First-principles data

r2SCAN+rVV10 run on slab model of the orthorhombic Pca21 HfO2 (101) surface (free-standing, 8 cation layers), polar axis c, with 1 NH3 taken up on each face per 36 Å² cell (remark: not checked against measurements; it may have no barrier to the lower form; only metastable) finished: interlayer relaxation between cation layers 1 and 2 relative to the bulk (numbered from the positive polar surface) = -18.0 %, interlayer relaxation between cation layers 2 and 3 relative to the bulk (numbered from the positive polar surface) = 6.7 %, interlayer relaxation between cation layers 3 and 4 relative to the bulk (numbered from the positive polar surface) = -0.8 %, interlayer relaxation between cation layers 4 and 5 relative to the bulk (numbered from the positive polar surface) = 2.5 %, interlayer relaxation between cation layers 5 and 6 relative to the bulk (numbered from the positive polar surface) = 0.9 %, interlayer relaxation between cation layers 6 and 7 relative to the bulk (numbered from the positive polar surface) = 5.6 %
r²SCAN run on an extra Cu atom in amorphous As2Se3, charge 0, mean over cells (remark: not checked against measurements; a learned potential made the glass; charge or spin leaves the guest in some cells; the guest binds to a flaw of the glass in some cells) finished: activation barrier for moving 10 Å from the ground-state site = 0.80 eV
r2SCAN+rVV10 run on wurtzite Al0.75Sc0.25N with 16.7% Ga on the cation sublattice, (0001) film at -1% biaxial strain, one quasi-random Al28Sc12Ga8N48 cell finished: mass density ρ = 3.874 g/cc, effective polar phonon frequency perpendicular to c = 618 1/cm, ω_eff,∥ of the polar phonons (∥ c) = 531 1/cm
HSE06-D3(BJ)//r2SCAN+rVV10 run on Si(111) with one F bonded to every outermost Si atom, etch step (*Si)SiF3 + *Si-F → *Si + *Si + SiF4(g) (SiF4 leaving, with a neighbour's F; once the site has reacted with 2 F2), 1.15 nm² cell (remark: r2SCAN+rVV10 missed its lab check on barriers; an adsorbed atom starts beneath the surface) finished: activation energy = 1.03 eV, ETS − E_products(ads) = 1.51 eV
DFT-LDA run on charge-compensated Sr-doped tetragonal ZrO2 (P42/nmc) with Sr on 3.12% of cation sites and vacancies on 1.56% of O sites, clamped to the polar phase's (001) plane at -3% biaxial strain, in its own lowest orientation, one quasi-random Zr31SrO63 cell (remark: the same calculation in r2SCAN+rVV10 missed its lab check) finished: energy referenced to the polar Pca21 film = -28.7 meV per formula unit
r²SCAN run on purple plague (AuAl2) (Fm-3m), N_i center, most stable site, N next to 4 Al and 1 Au finished: minimum N-Al distance = 2.00 Å, minimum N-Au distance = 2.21 Å, separation of the nitrogen atom from the closest ideal N-neighboring gold lattice site = 1.64 Å
transition-state theory on r2SCAN+rVV10 run on clean ruthenium (0001) surface, reaction IiPr → C9H15N2* + H* (by C-H scission; IiPr = 1,3-diisopropylimidazol-2-ylidene), 1.01 nm² cell, gas at 10 Pa (remark: this method missed its lab check on sticking probabilities; assumes that the H is carried off; crowded by its periodic images) finished: lg(r_net / s⁻¹) per site, competing pathways excluded, T = 150 °C = 4.3, lg(r_net / s⁻¹) per site, competing pathways excluded, T = 250 °C = 4.3, lg(r_net / s⁻¹) per site, competing pathways excluded, T = 350 °C = 4.2, lg(r_net / s⁻¹) per site, competing pathways excluded, T = 450 °C = 4.2
r2SCAN+rVV10 run on a-Al2O3 (7.2 OH/nm²), reaction O-H* + MoO2Cl2 → O-MoO2Cl* + HCl at a full inhibitor layer of HCOOH (bound by HCOOH + OH* → CHO2* + H2O; 4.5 per nm²), 1.11 nm² cell (remark: an unconfirmed saddle; one patch of a glass that a learned potential made; the slab has a lower form) finished: Bader partial charge on the reacting O atom in the transition-state structure = -1.37 e, Bader partial charge on the reacting H atom in the transition-state structure = 0.44 e, Bader partial charge on the reacting Mo atom in the transition-state structure = 2.62 e, Bader partial charge on the reacting Cl atom in the transition-state structure = -0.47 e
r2SCAN+rVV10 run on AlEt3 adsorbed on fluorinated wurtzite ZnO(10-10), with 11.9 F per nm², coverage 0.75 per nm², intact (remark: the surface is metastable, as it has a lower form; a bond of the surface opens) finished: shortest adsorbate–surface C–Zn distance = 2.00 Å, shortest adsorbate–surface Al–F distance = 1.78 Å, largest Al-C bond length change, adsorbed minus free molecule = 0.350 Å
harmonic transition-state theory on rev-vdW-DF2 run on scission of N(CH3)2* into CH3NCH2* and H* on Si-terminated MnP-type RhSi(011) (cell axes ordered b < a < c) (remark: this method missed its lab check on barriers) finished: log10 of the rate constant of the forward reaction in s⁻¹ at 200 °C = 4.8, log10 of the rate constant of the forward reaction in s⁻¹ at 300 °C = 6.1, log10 of the rate constant of the forward reaction in s⁻¹ at 400 °C = 7.0, log10 of the site-normalized backward rate constant in s⁻¹ at unit coverages, 300 °C = 10.3
PBEsol ΔSCF on r2SCAN geometries run on zinc blende SiGe, B_i center, an ordered alloy, charge -1, atom: Ge with 1 B at 2.06 Å and 2 Si at 2.28 to 2.56 Å, part of the defect (remark: such values missed their lab check; one k-point can split like atoms by about 0.3 eV; less sure, as charge may have moved towards the hole) finished: Ge 2p binding energy shift with respect to the pristine bulk = -0.54 eV
harmonic transition-state theory on RPBE//rev-vdW-DF2 run on reaction IrO(Cp)* → Ir(Cp)* + O* on Ir(111) (remark: the barrier may be far too high, as the path may not begin at the reactant's lowest pose) finished: log10 of the rate constant of the forward reaction in s⁻¹ at 200 °C = 12.1, log10 of the rate constant of the forward reaction in s⁻¹ at 300 °C = 12.5, log10 of the rate constant of the forward reaction in s⁻¹ at 400 °C = 12.8, log10 of the site-normalized backward rate constant in s⁻¹ at unit coverages, 300 °C = 5.8